Within rev-vdW-DF2 with HSE06 band edges, Y on Mg's site in MgZn3Se4 (P-43m) (an ordered alloy, with the pure elements as reservoirs) (remark: not checked against measurements) is found to have a formation energy with Fermi level in mid gap of -0.63 eV and a most stable charge with Fermi level in mid gap of 1 e.